Crystal  Case  Functional  Remark  Result
Mg-substituted wurtzite AlN, 6.25% on cation sites, with 2.08% of N sites vacant to compensate  stress-free, one quasi-random Al45Mg3N47 cell, uniform polarization reversal through the layered hexagonal structure  r2SCAN+rVV10  -  spontaneous polarization Ps (half the switched charge along c) 127.4 μC/cm2; average displacement of the anions with respect to the cations 1.151 Å; path-averaged Z* per anion -2.99 e
polar orthorhombic (Pca21) Hf0.5Zr0.5O2  (101) film at -2% biaxial strain, one quasi-random Hf16Zr16O64 cell, uniform polarization reversal through the tetragonal structure  LDA  not checked against measurements  spontaneous polarization Ps (half the switched charge along c) 61.0 μC/cm2
Ga-Gd co-doped wurtzite AlN with 8.33% Ga and 8.33% Gd on the cation sites  stress-free, one quasi-random Al40Ga4Gd4N48 cell, uniform polarization reversal through the layered hexagonal structure  LDA  -  spontaneous polarization Ps (half the switched charge along c) 129.5 μC/cm2
B-Gd co-doped wurtzite AlN with 8.33% B and 8.33% Gd on the cation sites  stress-free, one quasi-random Al40B4Gd4N48 cell, uniform polarization reversal through the layered hexagonal structure  LDA  -  spontaneous polarization Ps (half the switched charge along c) 132.5 μC/cm2